DFT results

Crystal & Symmetry & Case & Functional & Remark & Surface energy [J/m²] & measured \\
\hline
alpha-cristobalite SiO$_2$(001) & P4$_1$2$_1$2, no. 92 & film thickness 8.8 Å & DFT (PBE) & - & 1.88 & SiO2 (phase not stated): mean surface energy 0.307 J/m² (silica) \\
rock-salt BaO & Fm-3m & (110) surface, 9.8 Å film & DFT (PBE) & doubtful: it includes the strain energy of another functional's geometry & 0.79 & - \\
InScZnO4 & R3m & (11-20) surface, 5.1 Å film & DFT (PBE) & doubtful: it includes the strain energy of another functional's geometry & 1.17 & - \\
WGeSi & I4mm & (100) surface, 6.5 Å film & DFT (PBEsol) & - & 2.60 & - \\
NiRu(100) & C2/m, no. 12 & film thickness 16.7 Å & SevenNet-0 (machine-learned potential) & - & 2.15 & - \\
Co2FeAl & Fm-3m & (110) surface, 8.0 Å film & DFT (PBE) & doubtful: it includes the strain energy of another functional's geometry & 2.30 & - \\
nisbite (NiSb$_2$) & - & (010) surface, film thickness 9.6 Å & r2SCAN meta-GGA & doubtful: it includes the strain energy of another functional's geometry & 0.81 & - \\
PdPtFe$_2$(110) & Pmmm, no. 47 & film thickness 8.7 Å & DFT (PBE) & doubtful: it includes the strain energy of another functional's geometry & 1.76 & - \\
CuAgS(010) & Cmcm, no. 63 & film thickness 13.7 Å & DFT (PBE) & - & 0.28 & - \\
PdSeS(010) & P2$_1$/c, no. 14 & film thickness 8.6 Å & DFT (PBEsol) & - & 0.62 & - \\
NbTa$_2$C$_2$Si(110) & I4mm, no. 107 & film thickness 8.7 Å & DFT (PBE) & - & 1.69 & - \\
Pt2GeSi & Pmn21 & (100) surface, 5.5 Å film & DFT (PBE) & - & 1.21 & - \\
wurtzite InSb(11$\bar{2}$0) & - & film thickness 4.7 Å & DFT-LDA & doubtful: it includes the strain energy of another functional's geometry & 0.41 & - \\
CuNiCo(100) & Imm2, no. 44 & film thickness 4.9 Å & DFT (PBEsol) & - & 2.46 & - \\
ordered Hf$_{0.5}$Zr$_{0.5}$O$_2$(010) & Pmmn, no. 59 & film thickness 7.1 Å & LAK & doubtful: it includes the strain energy of another functional's geometry & 1.26 & - \\
ordered Ge$_{0.5}$Si$_{0.5}$O$_2$(001) & P2$_1$, no. 4 & film thickness 7.1 Å & optB88-vdW & doubtful: it includes the strain energy of another functional's geometry & 1.57 & - \\
InGaSbBi(11$\bar{2}$0) & R3m, no. 160 & film thickness 6.8 Å & PBE+D3(BJ) & doubtful: it includes the strain energy of another functional's geometry & 0.50 & - \\
AlGa$_2$P$_2$Sb(100) & I$\bar{4}$m2, no. 119 & film thickness 4.1 Å & DFT (PBE) & - & 0.49 & - \\
AlB2-type MoB$_2$(10$\bar{1}$1) & - & film thickness 8.2 Å & DFT-LDA & doubtful: it includes the strain energy of another functional's geometry & 1.67 & - \\
FeTa2O6 & P42/mnm & (100) surface, 4.8 Å film & r2SCAN meta-GGA & doubtful: it includes the strain energy of another functional's geometry & 1.19 & - \\
GeSnPCl(11$\bar{2}$0) & R3m, no. 160 & film thickness 5.9 Å & DFT (PBE) & doubtful: it includes the strain energy of another functional's geometry & 0.32 & - \\
TaGaO$_4$(010) & Pmc2$_1$, no. 26 & film thickness 5.0 Å & DFT (PBE) & - & 0.28 & - \\
LiAg2Cd & Fm-3m & (110) surface, 9.4 Å film & PET-MAD-S 1.6 (machine-learned potential) & - & 0.73 & - \\
Li3Bi & P63/mmc & (0001) surface, 8.5 Å film & DFT (PBEsol) & doubtful: it includes the strain energy of another functional's geometry & 0.36 & - \\